{"compound": "C19H8AuCl10Tl", "space_group": "No. 2", "system": "Au-197 Mossbauer data", "method": "r²SCAN+rVV10", "quadrupole splitting (Au) [mm/s]": -9.73, "field gradient Vzz (Au) [×10²¹ V/m²]": -91.4, "field gradient's asymmetry (Au)": 0.14}
{"compound": "Rb2Pd3S4", "space_group": "No. 69", "system": "holes in the valence band", "method": "HSE06 + SOC", "highest power factor over relaxation time (300 K) [×10¹⁰ W/(m K² s)]": 12, "highest power factor over relaxation time (600 K) [×10¹⁰ W/(m K² s)]": 16, "highest power factor over relaxation time (900 K) [×10¹⁰ W/(m K² s)]": 15}
{"compound": "Ba3ScTe5", "space_group": "P63/mcm", "system": "holes", "method": "HSE06 + SOC", "Seebeck coefficient at 900 K (doping 1e+19 per cm³) [μV/K]": 3, "Seebeck coefficient at 900 K (doping 1e+20 per cm³) [μV/K]": 2}
{"compound": "orthorhombic Cd2GeAs4(001)/tetragonal WO3(001) heterostructure", "method": "r²SCAN+rVV10 with HSE06 band edges", "valence offset (film less substrate) [eV]": 1.81, "conduction offset (film less substrate) [eV]": 0.87}
{"compound": "Ag2CdF6", "space_group": "P-1", "method": "r²SCAN", "magnetic moment [μB per atom]": 0.0}
{"compound": "Y2GeO5", "space_group": "No. 15", "system": "neutral Ge vacancy, Ge-rich conditions", "method": "r²SCAN", "unrelaxed formation energy [eV]": 12.10}
{"compound": "CoRhF6", "space_group": "No. 2", "method": "HSE", "computed band gap [eV]": 1.1}
{"compound": "La3Pt2Zn2Ge4", "space_group": "No. 71", "method": "r²SCAN", "field gradient Vzz (Pt) [×10²¹ V/m²]": 39.1, "field gradient's asymmetry (Pt)": 0.20}
{"compound": "Na3NpF8", "space_group": "No. 139", "method": "r²SCAN", "nearest neighbours (Np–F) [Å]": 2.18, "nearest neighbours (Na–F) [Å]": 2.38}
{"compound": "Mn3CrTe4", "space_group": "No. 164", "method": "HSE", "computed band gap [eV]": 0.3}
{"compound": "ScIr2Si", "space_group": "Cmcm", "method": "r²SCAN", "quadrupole coupling size (Ir) [MHz]": 274, "highest NQR line (Ir) [MHz]": 148}
{"compound": "Ti2FeB2", "space_group": "Cmmm", "method": "r²SCAN", "magnon bandwidth [meV]": 369}
{"compound": "Rb3Pa2Se5Cl2", "space_group": "No. 139", "method": "r²SCAN+rVV10", "states at Fermi level [per eV per atom]": 0.93, "unenhanced Sommerfeld coefficient [mJ/(mol K²)]": 26.3}
{"compound": "melt-quenched amorphous As10Sb21Se69", "method": "r²SCAN with HSE06's shift", "computed Tauc gap [eV]": 1.425, "refractive index at 1550 nm": 2.937}
{"compound": "LaNbO4", "space_group": "No. 88", "system": "F dopant on an O site", "method": "r²SCAN with HSE06 band edges", "remark": "further charges may be stable", "transition level below conduction band (+1/0) [eV]": 1.30}
{"compound": "HgZnGeS4", "space_group": "No. 82", "method": "r²SCAN", "field gradient Vzz (Hg) [×10²¹ V/m²]": -8.73, "field gradient's asymmetry (Hg)": 0.00, "quadrupole coupling size (Hg) [MHz]": 81.7, "highest NQR line (Hg) [MHz]": 40.8}
{"compound": "BaAuIn2", "space_group": "No. 63", "method": "r²SCAN", "quadrupole coupling size (Au) [MHz]": 125, "highest NQR line (Au) [MHz]": 67.1}
{"compound": "LaNiPtAl5", "space_group": "No. 44", "method": "r²SCAN", "field gradient Vzz (Pt) [×10²¹ V/m²]": 3.20, "field gradient's asymmetry (Pt)": 0.07}
{"compound": "RuAsTe", "space_group": "No. 14", "system": "As vacancy", "method": "DD-RSH-CAM", "transition level above valence band (+1/0) [eV]": 0.12, "transition level below conduction band (+1/0) [eV]": 1.44, "transition level above valence band (0/-1) [eV]": 0.60, "transition level below conduction band (0/-1) [eV]": 0.96}
{"compound": "PtN2", "space_group": "No. 205", "system": "N vacancy", "method": "HSE", "transition level above valence band (+1/0) [eV]": 0.74, "transition level below conduction band (+1/0) [eV]": 1.71, "transition level above valence band (0/-1) [eV]": 1.33, "transition level below conduction band (0/-1) [eV]": 1.12}
{"compound": "RbNa2PbF8", "space_group": "No. 10", "method": "r²SCAN + SOC", "magnetic anisotropy constant [MJ/m³]": 0.0010, "magnetic anisotropy energy [meV per magnetic atom]": 0.0006}
{"compound": "AuCu3-type PuAl3", "method": "r²SCAN", "energy above hull [meV/atom]": 24}
{"compound": "Hf2Co3Al", "space_group": "No. 194", "method": "r²SCAN + SOC", "orbital moments (spins along a, Co) [μB]": 0.027, "orbital moments (spins along [120], Co) [μB]": 0.032}
{"compound": "Zr3AuAl3", "space_group": "No. 63", "system": "Au-197 Mossbauer data", "method": "r²SCAN", "quadrupole splitting (Au) [mm/s]": -0.70, "field gradient Vzz (Au) [×10²¹ V/m²]": -6.51, "field gradient's asymmetry (Au)": 0.29}
{"compound": "Ti2MnCoRh2Ga2", "space_group": "P-4m2", "method": "r²SCAN + SOC", "magnetic anisotropy constant [MJ/m³]": -0.34, "magnetic anisotropy energy [meV per magnetic atom]": -0.12}
{"compound": "K2YbBe2F8", "space_group": "R-3m", "method": "r²SCAN", "computed least direct gap [eV]": 0.60, "computed band gap with spin-orbit coupling [eV]": 0.00}
{"compound": "Ag2CdSiTe2Se2", "space_group": "Fmm2", "method": "r²SCAN+rVV10", "rms displacement at 298 K (Si, a) [Å]": 0.114, "rms displacement at 298 K (Si, b) [Å]": 0.114, "rms displacement at 298 K (Si, c) [Å]": 0.114, "rms displacement at 298 K (Te, a) [Å]": 0.183, "rms displacement at 298 K (Te, b) [Å]": 0.124, "rms displacement at 298 K (Te, c) [Å]": 0.136}
{"compound": "InW2O2F6", "space_group": "No. 8", "method": "r²SCAN+U", "magnetic moment [μB per atom]": 0.3}
{"compound": "BiITe on SnSe2", "method": "r²SCAN+rVV10 with HSE06 band edges", "electron barrier from the lower sheet into the upper [eV]": 0.241}
{"compound": "KMn(PO4)2", "space_group": "No. 2", "method": "r²SCAN + SOC", "magnetic anisotropy constant [MJ/m³]": 0.024, "magnetic anisotropy energy [meV per magnetic atom]": 0.023}
{"compound": "BaMgSb2", "space_group": "P4/nmm", "method": "r²SCAN+rVV10", "formation energy [eV per atom]": -0.9}
{"compound": "Cu2Ga2TeS3", "space_group": "No. 5", "method": "GW (G0W0 from r²SCAN)", "computed least direct gap [eV]": 1.76, "computed band gap with spin-orbit coupling [eV]": 1.75, "computed least direct gap with spin-orbit coupling [eV]": 1.75}